Relaxed structures from a DFT study of these cases:
- an N vacancy with added H near the interface of Al2O3 on GaN(0001)
- an N vacancy near the interface of Al2O3 on GaN(0001)

They can include metastable forms and reference structures, such as a clean host or a free molecule. Learned potentials proposed many of the starting structures, and made any amorphous part.

A periodic cell (Al52Ga75H5N74O79, charge +3, net moment 1 μB), relaxed in HSE06:
285
Lattice="11.4785 0 0 -0.4415 11.47 0 -0.3313 -0.3754 23.6772" pbc="T T T"
N 7.902 5.524 0.041
N 8.779 2.482 0.128
N 2.569 4.032 0.1
N 0.841 10.11 0.057
N 6.575 0.202 0.241
N 0.371 1.719 0.208
N 10.989 4.807 0.176
N 4.784 6.287 0.185
N 7.003 8.578 0.153
N 3.946 9.379 0.208
N 1.714 7.089 0.267
N 10.084 7.851 0.288
N 9.199 10.908 0.301
Ga 5.203 1.517 0.694
Ga 2.192 2.22 0.715
Ga 7.395 3.771 0.691
Ga 10.505 3.029 0.804
Ga 4.351 4.497 0.772
Ga 1.264 5.276 0.824
Ga 9.603 6.039 0.824
Ga 6.59 6.783 0.783
Ga 3.51 7.597 0.836
Ga 5.71 9.86 0.833
Ga 2.589 10.655 0.756
Ga 11.006 11.369 0.81
Ga 8.334 0.754 0.856
Ga 0.371 8.387 0.851
Ga 8.72 9.105 0.89
N 11.399 -0.031 2.749
N 5.193 1.508 2.672
N 2.115 2.266 2.68
N 10.502 3.035 2.744
N 7.399 3.794 2.684
N 4.312 4.55 2.724
N 6.534 6.846 2.74
N 2.548 10.685 2.715
N 8.292 0.752 2.779
N 1.232 5.327 2.758
N 9.61 6.079 2.766
N 3.44 7.62 2.769
N 0.354 8.392 2.782
N 8.726 9.147 2.81
N 5.657 9.915 2.765
Ga 3.436 1.005 3.337
Ga 5.643 3.282 3.338
Ga 6.511 0.248 3.362
Ga 0.355 1.764 3.362
Ga 8.72 2.545 3.371
Ga 2.55 4.042 3.36
Ga 10.94 4.819 3.386
Ga 7.84 5.564 3.373
Ga 4.766 6.334 3.362
Ga 1.672 7.11 3.396
Ga 10.054 7.867 3.395
Ga 6.958 8.631 3.405
Ga 3.876 9.422 3.361
Ga 0.797 10.18 3.396
Ga 9.176 10.945 3.39
N 6.487 0.273 5.313
N 3.397 1.04 5.297
N 0.316 1.797 5.322
N 8.699 2.561 5.328
N 5.61 3.32 5.299
N 2.508 4.087 5.32
N 10.912 4.854 5.342
N 7.822 5.61 5.331
N 4.732 6.377 5.322
N 10.026 7.899 5.348
N 3.843 9.45 5.315
N 0.751 10.207 5.343
N 9.143 10.969 5.341
N 1.632 7.139 5.353
N 6.936 8.677 5.351
Ga 5.16 1.542 5.931
Ga 10.462 3.073 5.949
Ga 7.367 3.831 5.947
Ga 4.278 4.589 5.922
Ga 6.499 6.891 5.947
Ga 3.407 7.667 5.917
Ga 5.607 9.966 5.942
Ga 2.52 10.732 5.934
Ga 11.341 0.02 5.958
Ga 8.25 0.774 5.952
Ga 2.076 2.31 5.952
Ga 1.187 5.356 5.967
Ga 9.581 6.121 5.972
Ga 0.301 8.426 5.953
Ga 8.707 9.185 5.966
N 11.308 0.05 7.917
N 8.219 0.79 7.916
N 5.124 1.571 7.883
N 2.043 2.361 7.924
N 10.432 3.113 7.908
N 7.335 3.861 7.904
N 4.236 4.625 7.882
N 9.557 6.147 7.945
N 6.472 6.935 7.904
N 3.365 7.701 7.887
N 0.273 8.454 7.928
N 8.697 9.201 7.93
N 5.576 10.001 7.899
N 2.486 10.763 7.885
N 1.145 5.407 7.975
Ga 4.693 6.412 8.447
Ga 1.608 7.209 8.44
Ga 6.439 0.319 8.548
Ga 3.365 1.072 8.517
Ga 0.267 1.837 8.523
Ga 8.666 2.579 8.509
Ga 5.56 3.348 8.496
Ga 7.778 5.645 8.528
Ga 6.908 8.742 8.506
Ga 3.808 9.494 8.493
Ga 0.723 10.254 8.504
Ga 2.487 4.143 8.551
Ga 10.847 4.872 8.587
Ga 9.999 7.923 8.577
Ga 9.103 10.993 8.559
N 8.644 2.603 10.448
N 5.513 3.378 10.442
N 4.643 6.442 10.377
N 3.76 9.506 10.444
N 0.718 10.267 10.445
N 6.366 0.372 10.521
N 3.305 1.103 10.477
N 0.241 1.893 10.475
N 7.728 5.674 10.496
O 1.591 7.278 10.509
N 6.876 8.793 10.461
N 9.064 10.989 10.536
N 2.449 4.243 10.58
N 10.819 4.898 10.626
N 10.007 7.906 10.572
Ga 7.294 3.858 11.016
Ga 6.387 6.987 10.957
Ga 8.165 0.829 11.137
Ga 2.002 2.39 11.054
Ga 4.279 4.693 11.073
Ga 1.074 5.469 11.121
Ga 3.465 7.752 11.077
Ga 8.636 9.203 11.136
Ga 5.524 10.055 11.098
Ga 2.454 10.786 11.079
Ga 11.286 0.091 11.155
Ga 5.026 1.644 11.154
Ga 10.357 3.065 11.153
Ga 9.459 6.141 11.246
Ga 0.163 8.643 11.217
H 8.089 0.889 12.69
O 7.189 3.477 12.822
O 6.233 7.356 12.758
O 1.813 2.502 12.91
O 4.622 4.789 12.925
O 0.858 6.427 12.85
H 1.682 6.956 12.892
O 3.565 7.502 12.905
O 5.122 10.046 12.908
O 4.58 1.978 13
O 8.773 8.675 12.994
O 2.427 10.796 12.962
O 10.22 2.789 13.084
O 9.019 6.043 13.075
O 0.059 9.286 13.051
Al 7.751 7.309 13.594
Al 5.537 3.339 13.717
Al 0.316 2.293 13.836
Al 5.101 8.444 13.834
Al 8.46 2.749 13.898
Al 3.907 6.064 13.936
Al 0.954 10.666 13.961
Al 3.946 10.922 14.032
Al 10.173 8.86 14.074
O 0.094 0.522 14.158
Al 3.025 2.28 14.256
Al 0.539 6.274 14.695
O 8.662 1.155 14.776
Al 9.236 5.47 14.832
O 6.734 8.701 14.833
O 11.005 4.84 14.857
O 2.369 6.029 14.851
O 6.624 2.699 15.007
O 4.119 3.539 15.021
O 10.505 7.411 15.047
O 4.013 9.38 14.996
O 3.144 0.661 15.053
O 7.664 6.325 15.094
O 4.987 6.841 15.061
O 5.505 0.302 15.189
Al 10.155 0.318 15.231
O 9.401 10.059 15.172
O 1.372 2.591 15.281
O 8.7 3.847 15.276
O 0.962 9.956 15.511
Al 7.041 0.972 15.554
Al 7.857 9.552 15.898
Al 6.486 7.304 16.016
Al 4.26 0.654 16.446
Al 7.438 3.424 16.59
Al -0.358 4.803 16.645
Al 2.449 6.329 16.604
O 7.212 10.97 16.594
O 10.686 1.216 16.656
Al 4.429 3.841 16.728
O 0.711 6.176 16.662
Al 4.047 9.061 16.699
Al 0.866 1.912 16.807
O 9.599 5.723 16.898
O 2.561 8.065 16.947
O 8.138 8.131 16.87
Al 9.799 7.501 17.049
Al 1.1 9.202 17.009
O 6.886 1.773 17.177
O 4.089 2.196 17.344
O 6.057 4.399 17.325
O 5.399 8.02 17.324
O 3.308 5.056 17.449
O 0.071 3.367 17.53
O -0.567 8.818 17.47
O 4.014 10.69 17.499
O 8.773 3.593 17.868
Al 9.905 2.257 17.982
Al 7.378 0.398 18.09
O 1.771 1.231 18.113
O 1.699 9.812 18.589
O 8.856 0.996 18.679
Al 9.12 5.235 18.685
O 9.801 7.129 18.934
Al 3.464 2.258 19.044
Al 5.17 7.655 19.059
Al 10.373 9.223 19.149
Al 5.968 4.624 19.215
O 6.025 10.879 19.238
Al 1.676 -0.091 19.316
O 10.832 4.914 19.328
O -0.481 10.917 19.345
O 2.221 3.581 19.358
Al 3.038 5.236 19.396
O 4.743 5.983 19.358
O 1.755 6.562 19.381
O 3.849 8.773 19.428
O 8.799 10.021 19.411
Al 4.205 10.613 19.417
O 10.847 2.049 19.518
Al 0.416 3.456 19.505
O 3.533 0.566 19.686
O 4.888 3.273 19.669
O 7.613 5.153 19.668
Al 2.041 8.365 19.686
Al 10.061 0.406 19.785
Al -0.126 6.599 19.81
O 6.571 8.131 19.925
Al 7.192 9.72 19.894
O 0.197 8.401 20.1
O 1.686 -0.304 21.188
O 6.804 2.102 21.334
O 0.606 3.679 21.348
O 3.139 5.113 21.287
O 9.401 0.618 21.443
O 4.079 10.579 21.359
O 5.875 4.782 21.515
O 10.793 6.265 21.526
O 2.115 8.606 21.487
O 3.485 2.29 21.558
Al 5.318 2.951 21.61
O 9.039 3.85 21.583
Al 3.272 0.444 21.721
Al 7.67 5.131 21.676
O 8.073 6.921 21.705
O 4.9 7.624 21.737
O 10.11 9.252 21.749
O 7.3 9.769 21.655
Al 0.557 9.571 21.806
Al 8.405 2.132 21.929
Al 2.317 3.644 21.908
Al 6.691 8.077 21.899
Al 10.655 4.514 22.006
Al 4.548 5.892 22.015
Al 3.734 8.977 22.043
Al 9.683 7.515 22.141
Al 8.831 10.458 22.172
H 6.274 -0.207 22.899
H 0.007 1.324 22.868
H 1.385 6.746 22.927
N 3.143 0.539 23.671
N 5.306 2.898 23.658

A periodic cell (Al52Ga75H4N74O79, charge -3), relaxed in r2SCAN:
284
Lattice="11.4785 0 0 -0.4415 11.47 0 -0.3313 -0.3754 23.6772" pbc="T T T"
N 7.846 5.489 0.033
N 0.785 10.083 0.025
N 8.728 2.449 0.104
N 2.52 4.003 0.052
N 10.939 4.778 0.103
N 6.526 0.166 0.226
N 0.324 1.685 0.17
N 4.739 6.258 0.167
N 1.674 7.059 0.24
N 6.949 8.549 0.15
N 3.897 9.358 0.179
N 10.025 7.833 0.289
N 9.139 10.89 0.273
Ga 5.143 1.478 0.67
Ga 2.147 2.194 0.686
Ga 7.342 3.732 0.679
Ga 4.299 4.462 0.747
Ga 2.535 10.62 0.738
Ga 10.464 3.006 0.761
Ga 1.212 5.235 0.783
Ga 9.564 5.998 0.794
Ga 6.543 6.745 0.78
Ga 3.469 7.568 0.816
Ga 0.327 8.352 0.826
Ga 5.654 9.823 0.832
Ga 10.955 11.334 0.786
Ga 8.285 0.728 0.852
Ga 8.668 9.084 0.885
N 2.097 2.2 2.649
N 5.17 1.443 2.653
N 10.483 2.971 2.703
N 7.379 3.73 2.669
N 4.295 4.49 2.699
N 1.211 5.259 2.719
N 9.589 6.014 2.734
N 6.512 6.787 2.73
N 3.422 7.56 2.741
N 2.529 10.62 2.692
N 10.935 11.377 2.72
N 8.268 0.694 2.772
N 0.335 8.332 2.75
N 8.7 9.094 2.798
N 5.631 9.854 2.76
Ga 3.415 0.935 3.341
Ga 5.622 3.218 3.342
Ga 6.488 0.183 3.379
Ga 0.338 1.701 3.353
Ga 8.71 2.488 3.377
Ga 2.535 3.974 3.355
Ga 10.921 4.751 3.379
Ga 7.822 5.501 3.376
Ga 4.742 6.273 3.373
Ga 1.655 7.042 3.387
Ga 10.037 7.802 3.385
Ga 6.937 8.567 3.422
Ga 3.85 9.349 3.382
Ga 0.781 10.115 3.393
Ga 9.162 10.884 3.398
N 6.495 0.179 5.318
N 3.408 0.936 5.287
N 0.326 1.703 5.296
N 8.719 2.476 5.321
N 5.626 3.231 5.29
N 2.531 3.978 5.292
N 10.908 4.753 5.31
N 7.82 5.523 5.317
N 4.729 6.294 5.311
N 1.635 7.041 5.309
N 10.029 7.808 5.314
N 3.842 9.343 5.316
N 0.767 10.119 5.316
N 9.161 10.882 5.33
N 6.941 8.586 5.351
Ga 11.37 -0.077 5.985
Ga 8.272 0.685 5.969
Ga 5.164 1.455 5.957
Ga 2.086 2.203 5.977
Ga 10.493 2.976 5.991
Ga 7.386 3.745 5.974
Ga 4.293 4.507 5.953
Ga 1.201 5.256 5.977
Ga 9.591 6.03 5.984
Ga 6.493 6.795 5.986
Ga 3.382 7.556 6
Ga 0.319 8.325 5.976
Ga 8.726 9.091 5.989
Ga 5.6 9.86 5.985
Ga 2.531 10.623 5.978
N -0.112 -0.067 7.917
N 8.277 0.684 7.906
N 5.159 1.468 7.89
N 2.081 2.185 7.919
N 10.495 2.967 7.934
N 7.394 3.755 7.913
N 4.298 4.523 7.883
N 1.19 5.217 7.881
N 9.587 6.037 7.918
N 6.498 6.818 7.919
N 3.356 7.556 7.919
N 0.297 8.354 7.872
N 8.732 9.103 7.924
N 5.593 9.876 7.918
N 2.529 10.624 7.903
Ga 6.494 0.207 8.536
Ga 5.611 3.252 8.536
Ga 6.954 8.621 8.539
Ga 3.406 0.917 8.587
Ga 0.327 1.683 8.63
Ga 8.725 2.47 8.556
Ga 2.538 3.982 8.552
Ga 10.921 4.774 8.608
Ga 7.825 5.552 8.59
Ga 4.698 6.33 8.571
Ga 10.073 7.812 8.602
Ga 3.807 9.313 8.604
Ga 0.765 10.103 8.58
Ga 9.177 10.888 8.585
Ga 1.559 7.028 8.785
N 6.504 0.273 10.46
N 3.426 0.898 10.531
N 8.745 2.482 10.487
N 5.644 3.268 10.467
N 2.655 3.864 10.485
N 7.811 5.575 10.55
N 4.719 6.368 10.486
N 10.128 7.805 10.544
N 6.994 8.689 10.468
N 3.838 9.326 10.527
N 0.778 10.196 10.499
N 9.197 10.906 10.532
N 0.318 1.678 10.621
N 10.917 4.794 10.552
Ga 1.499 5.385 11.009
Ga 5.596 9.947 10.999
Ga 5.155 1.512 11.132
Ga 10.493 3.012 11.128
Ga 7.404 3.753 11.071
Ga 4.356 4.589 11.08
Ga 6.457 6.908 11.091
Ga 0.655 8.256 11.095
Ga 8.807 9.109 11.104
Ga 8.275 0.694 11.172
Ga 2.122 2.171 11.167
Ga 9.6 6.065 11.241
Ga 2.53 10.578 11.194
Ga -0.086 -0.16 11.29
Ga 3.11 7.505 11.409
H 8.298 0.651 12.71
O 0.955 4.867 12.796
O 5.403 10.233 12.832
O 7.326 3.318 12.892
O 6.62 7.441 12.872
O 4.872 1.743 12.984
O 1.87 2.332 13.037
O 4.839 4.727 12.957
O 9.04 8.983 12.958
O 10.391 2.912 13.106
O 9.033 6.098 13.126
O 4.128 7.604 13.072
O -0.265 10.707 13.111
O 2.548 10.849 13.092
O 0.112 7.771 13.222
Al 0.536 3.449 13.735
Al 8.18 7.638 13.678
Al 5.404 8.673 13.698
Al 5.625 3.222 13.753
Al 0.856 6.301 13.809
Al 8.742 2.872 13.902
Al 4.119 6.074 13.907
Al 4.174 11.161 13.889
Al 10.605 9.15 14.011
Al 1.137 11.043 14.31
Al 2.848 2.329 14.524
O 2.451 6.111 14.608
O 8.691 1.315 14.808
O -0.259 5.292 14.891
Al 9.418 5.704 14.857
O 6.871 8.568 14.927
O 4.368 9.57 14.936
O 4.154 3.454 14.995
O 5.608 0.528 15.094
O 9.54 7.586 15.104
O 3.146 0.699 15.215
O 8.977 4.03 15.184
O 0.704 9.525 15.227
O 0.482 0.709 15.256
O 6.691 2.981 15.257
O 1.378 3.09 15.326
O 9.426 10.219 15.266
Al 10.197 0.472 15.398
O 4.813 6.462 15.51
Al 7.085 1.203 15.658
O 7.527 5.951 15.734
Al 7.92 9.624 15.966
Al 6.382 7.237 16.158
Al 7.48 4.234 16.304
Al 2.767 6.542 16.301
Al 4.555 0.893 16.531
Al 0.665 2.021 16.646
Al 4.158 9.282 16.61
O 7.249 11.083 16.612
Al 4.359 3.988 16.688
Al 0.015 5.247 16.652
O 0.959 6.734 16.748
O 10.362 1.558 16.812
O 2.773 8.252 16.755
Al 0.998 8.739 16.803
Al 9.553 7.622 16.944
O 9.862 5.884 17.075
O 7.96 8.304 17.151
O 6.205 1.492 17.282
O 3.838 2.391 17.309
O 5.934 4.488 17.401
O 3.177 5.176 17.405
O 5.37 8.159 17.378
O 10.768 8.789 17.443
O 0.173 3.704 17.522
O 4.033 10.812 17.506
O 8.543 3.862 17.789
Al 9.53 2.462 18.037
Al 7.149 0.357 18.122
O 1.537 1.395 18.124
O 1.556 9.749 18.427
Al 9.087 5.398 18.741
O 8.522 1.171 18.767
Al 3.303 2.308 18.982
Al 1.553 -0.095 19.12
Al 5.063 7.691 19.055
Al 10.269 9.251 19.094
Al 5.887 4.626 19.206
O 9.662 7.228 19.175
O -0.619 10.994 19.236
Al 2.911 5.328 19.318
O 5.929 10.783 19.301
Al 0.332 3.489 19.374
O 2.16 3.664 19.415
O 4.636 6.015 19.383
O 8.703 10.116 19.388
Al 4.111 10.648 19.383
O 10.591 2.204 19.462
O 1.632 6.631 19.452
O 3.751 8.813 19.476
O 3.396 0.579 19.605
O 10.696 4.951 19.554
Al 9.902 0.487 19.67
O 4.82 3.252 19.698
O 7.53 5.199 19.723
Al 1.937 8.439 19.651
Al -0.211 6.677 19.895
O 6.492 8.067 19.95
Al 7.135 9.646 19.858
O 0.114 8.514 20.118
O 1.573 -0.314 21.106
O 6.73 2.066 21.344
O 0.53 3.592 21.319
O 3.035 5.154 21.292
O 3.98 10.621 21.344
O 9.344 0.632 21.403
O 3.4 2.269 21.548
O 5.792 4.769 21.532
O 2.04 8.623 21.48
Al 5.235 2.925 21.555
O 8.949 3.843 21.58
O 10.808 6.326 21.627
O 7.241 9.741 21.633
Al 3.144 0.443 21.661
Al 7.589 5.122 21.655
O 8.009 6.907 21.742
Al 2.237 3.642 21.828
O 4.827 7.629 21.751
O 10.016 9.261 21.758
Al 0.47 9.573 21.756
Al 8.345 2.123 21.899
Al 10.603 4.51 21.888
Al 6.622 8.057 21.896
Al 4.464 5.889 21.989
Al 3.663 8.992 22.002
Al 9.614 7.527 22.142
Al 8.758 10.475 22.133
H -0.031 1.294 22.827
H 6.226 -0.242 22.882
H 1.339 6.714 22.898
N 3.076 0.503 23.637
N 5.251 2.858 23.639

A periodic cell (Al52Ga75H5N74O79, charge +4), relaxed in r2SCAN:
285
Lattice="11.4785 0 0 -0.4415 11.47 0 -0.3313 -0.3754 23.6772" pbc="T T T"
N 3.475 0.911 -0.002
N 7.903 5.52 0.039
N 8.78 2.479 0.126
N 2.569 4.029 0.105
N 0.842 10.108 0.062
N 6.578 0.2 0.241
N 0.373 1.716 0.209
N 10.989 4.803 0.182
N 4.785 6.283 0.184
N 7.005 8.574 0.155
N 3.947 9.378 0.215
N 1.715 7.086 0.267
N 10.086 7.849 0.291
N 9.2 10.906 0.305
Ga 5.205 1.514 0.692
Ga 2.193 2.216 0.716
Ga 7.398 3.768 0.69
Ga 10.505 3.025 0.805
Ga 4.354 4.492 0.772
Ga 1.265 5.274 0.826
Ga 9.603 6.036 0.825
Ga 6.592 6.779 0.781
Ga 3.512 7.593 0.834
Ga 5.713 9.857 0.832
Ga 2.589 10.652 0.76
Ga 11.007 11.366 0.812
Ga 8.335 0.753 0.857
Ga 0.373 8.385 0.852
Ga 8.722 9.103 0.892
N 5.195 1.506 2.675
N 2.115 2.263 2.686
N 7.402 3.791 2.686
N 4.314 4.547 2.727
N 6.537 6.843 2.742
N 2.548 10.684 2.723
N 11.4 -0.032 2.757
N 8.295 0.75 2.785
N 10.504 3.031 2.75
N 1.233 5.326 2.762
N 9.612 6.076 2.77
N 3.442 7.617 2.771
N 0.356 8.391 2.788
N 8.729 9.146 2.816
N 5.66 9.913 2.768
Ga 3.438 1.004 3.336
Ga 5.646 3.279 3.336
Ga 6.512 0.246 3.359
Ga 0.356 1.761 3.365
Ga 8.722 2.544 3.371
Ga 2.552 4.04 3.357
Ga 10.942 4.816 3.385
Ga 7.842 5.561 3.372
Ga 4.769 6.331 3.358
Ga 1.675 7.108 3.394
Ga 10.057 7.863 3.393
Ga 6.96 8.627 3.402
Ga 3.879 9.419 3.357
Ga 0.798 10.179 3.399
Ga 9.179 10.943 3.393
N 6.489 0.271 5.315
N 3.398 1.04 5.303
N 0.317 1.794 5.338
N 8.703 2.559 5.336
N 5.613 3.319 5.301
N 2.51 4.086 5.324
N 10.913 4.851 5.347
N 7.825 5.607 5.334
N 4.735 6.375 5.322
N 3.846 9.449 5.317
N 1.634 7.138 5.356
N 10.029 7.895 5.353
N 6.939 8.674 5.353
N 0.752 10.207 5.359
N 9.147 10.967 5.356
Ga 8.248 0.774 5.946
Ga 5.163 1.542 5.926
Ga 7.368 3.83 5.946
Ga 4.282 4.588 5.917
Ga 6.501 6.887 5.943
Ga 3.411 7.664 5.912
Ga 0.303 8.42 5.949
Ga 5.611 9.963 5.937
Ga 2.527 10.73 5.929
Ga 11.343 0.019 5.964
Ga 2.08 2.311 5.95
Ga 10.462 3.074 5.95
Ga 1.189 5.354 5.963
Ga 9.583 6.117 5.971
Ga 8.709 9.177 5.96
N 8.216 0.788 7.922
N 5.124 1.571 7.882
N 2.045 2.366 7.937
N 10.434 3.114 7.925
N 7.34 3.858 7.908
N 4.239 4.624 7.881
N 9.56 6.147 7.95
N 6.476 6.932 7.904
N 3.37 7.7 7.885
N 0.277 8.451 7.936
N 8.699 9.191 7.935
N 5.582 9.999 7.899
N 2.495 10.764 7.89
N 11.309 0.049 7.964
N 1.145 5.407 7.979
Ga 4.697 6.411 8.443
Ga 1.617 7.205 8.437
Ga 6.432 0.317 8.546
Ga 3.371 1.076 8.515
Ga 0.276 1.86 8.508
Ga 8.663 2.577 8.514
Ga 5.562 3.348 8.493
Ga 2.495 4.154 8.549
Ga 7.781 5.644 8.528
Ga 6.907 8.734 8.505
Ga 3.819 9.488 8.488
Ga 0.747 10.235 8.48
Ga 9.074 10.979 8.528
Ga 10.85 4.879 8.592
Ga 10.004 7.916 8.585
N 5.512 3.377 10.439
N 4.646 6.444 10.374
N 3.765 9.505 10.44
N 6.365 0.37 10.517
N 3.305 1.107 10.477
N 0.239 1.874 10.529
N 8.641 2.59 10.456
N 7.734 5.673 10.498
O 1.591 7.295 10.511
N 6.884 8.793 10.463
N 0.724 10.27 10.466
N 2.446 4.251 10.581
N 10.826 4.891 10.637
N 10.018 7.9 10.583
N 9.066 10.977 10.565
Ga 11.279 0.067 10.803
Ga 7.29 3.861 11.014
Ga 6.39 6.982 10.961
Ga 2.025 2.406 11.066
Ga 4.283 4.697 11.072
Ga 1.076 5.482 11.134
Ga 3.471 7.752 11.08
Ga 5.532 10.052 11.1
Ga 2.484 10.789 11.078
Ga 8.143 0.833 11.163
Ga 5.029 1.647 11.159
Ga 10.335 3.077 11.176
Ga 0.173 8.62 11.249
Ga 8.637 9.173 11.157
Ga 9.461 6.132 11.263
H 8.094 0.803 12.702
O 7.178 3.465 12.813
O 0.84 6.486 12.844
O 6.231 7.353 12.758
O 1.802 2.539 12.907
O 4.623 4.791 12.921
H 1.689 6.985 12.896
O 3.556 7.508 12.908
O 5.132 10.051 12.907
O 2.431 10.805 12.949
O 4.566 1.975 13
O 8.778 8.668 13.001
O 0.03 9.386 13.029
O 10.191 2.805 13.087
O 9.017 6.03 13.085
Al 7.747 7.305 13.607
Al 5.528 3.342 13.721
Al 0.299 2.36 13.841
Al 5.103 8.444 13.841
Al 8.429 2.766 13.923
Al 3.902 6.061 13.938
O 0.063 0.542 13.992
Al 0.985 10.715 13.989
Al 3.954 10.93 14.022
Al 10.184 8.882 14.082
Al 3.013 2.288 14.256
Al 0.535 6.284 14.695
O 8.641 1.153 14.758
O 2.36 6.021 14.841
O 6.736 8.693 14.83
O 11.019 4.829 14.85
Al 9.239 5.468 14.852
O 3.092 0.645 15.038
O 6.628 2.712 15.003
O 4.113 3.54 15.016
O 10.521 7.422 15.029
O 4.01 9.39 14.991
O 7.656 6.312 15.101
O 4.981 6.841 15.062
O 5.468 0.34 15.183
Al 10.158 0.333 15.165
O 9.392 10.077 15.162
O 1.373 2.587 15.274
O 8.71 3.843 15.297
O 0.907 9.992 15.525
Al 7.02 0.975 15.56
Al 7.85 9.561 15.901
Al 6.483 7.296 16.03
Al 4.215 0.653 16.448
O 10.699 1.222 16.589
Al 7.435 3.433 16.608
Al 2.448 6.337 16.598
O 7.165 10.966 16.585
Al 4.425 3.851 16.727
Al -0.346 4.804 16.651
O 0.71 6.185 16.663
Al 4.043 9.067 16.7
Al 0.875 1.908 16.803
O 9.603 5.725 16.883
O 2.549 8.079 16.922
O 8.133 8.135 16.87
Al 1.086 9.211 17.016
Al 9.787 7.502 17.072
O 6.875 1.784 17.181
O 4.075 2.204 17.334
O 6.054 4.415 17.323
O 5.392 8.022 17.323
O 3.303 5.062 17.443
O 0.074 3.357 17.52
O -0.579 8.82 17.474
O 4.003 10.694 17.496
O 8.776 3.591 17.877
Al 9.913 2.251 17.956
Al 7.365 0.402 18.09
O 1.778 1.205 18.09
O 8.871 0.978 18.635
O 1.697 9.809 18.592
Al 9.121 5.233 18.69
O 9.79 7.121 18.939
Al 3.473 2.258 19.047
Al 5.168 7.652 19.061
Al 5.966 4.628 19.223
Al 10.367 9.225 19.158
O 6.019 10.883 19.241
Al 1.675 -0.093 19.318
O 2.221 3.574 19.347
O 10.841 4.912 19.313
O -0.482 10.916 19.34
Al 3.03 5.237 19.395
O 4.735 5.981 19.36
O 1.753 6.563 19.375
O 3.847 8.772 19.425
O 8.792 10.019 19.406
Al 4.204 10.614 19.423
O 10.85 2.042 19.501
Al 0.417 3.45 19.507
O 3.531 0.566 19.688
O 4.897 3.263 19.663
O 7.613 5.157 19.669
Al 2.04 8.363 19.692
Al 10.057 0.405 19.776
Al -0.123 6.596 19.813
O 6.575 8.123 19.92
Al 7.186 9.719 19.894
O 0.193 8.398 20.101
O 1.682 -0.304 21.192
O 6.805 2.086 21.326
O 0.603 3.668 21.348
O 3.131 5.112 21.286
O 9.4 0.617 21.435
O 4.08 10.578 21.364
O 5.874 4.777 21.51
O 10.796 6.258 21.527
O 2.114 8.603 21.494
O 3.485 2.291 21.559
Al 5.321 2.941 21.606
O 9.04 3.846 21.576
Al 3.271 0.445 21.725
Al 7.671 5.131 21.671
O 8.075 6.92 21.705
O 4.9 7.622 21.736
O 10.106 9.252 21.748
O 7.294 9.771 21.657
Al 0.554 9.569 21.811
Al 8.408 2.127 21.924
Al 2.313 3.641 21.914
Al 6.692 8.076 21.898
Al 10.656 4.507 22.012
Al 4.544 5.889 22.013
Al 9.686 7.512 22.142
Al 3.735 8.974 22.05
Al 8.827 10.46 22.174
H 6.278 -0.207 22.897
H 0.01 1.319 22.865
H 1.386 6.742 22.924
N 5.31 2.894 23.655
